Compound & System & Functional & Remark & Change in Zn 2p binding energy on introducing the defect (initial-state model, single atom, lower in value of 2 kinds of site 2.0 Å from the defect centre) [eV] & Initial-state Zn 2p BE shift due to the defect for the atom with the higher of 2 distinct values 2.0 Å from its center [eV] & Defect-induced In 3d BE shift in the initial-state approximation (one atom, 2.1 Å from the defect center) [eV] & Defect-induced In 3d BE shift in the initial-state approximation (one atom, 2.3 Å from the defect center) [eV] & Defect-induced O 1s BE shift in the initial-state approximation (one atom, 2.6 Å from the defect center) [eV] & Defect-induced O 1s BE shift in the initial-state approximation (one atom, 2.7 Å from the defect center) [eV] \\
\hline
bilayer of a-HfO2 on top of a-In3GaZn2O8 & interstitial O (charge -2; 0.8 Å into the amorphous In3GaZn2O8 from the interface; nearest its centre are O at 0.0 Å, Zn at 2.0 Å and Zn at 2.0 Å) in a stack & PBEsol on HSE06 geometries & atoms' shifts narrowly missed their lab check; one small model of the interface; includes a wider rearrangement of the stack & -0.69 & -0.10 & -0.08 & -0.23 & -1.05 & -0.41 \\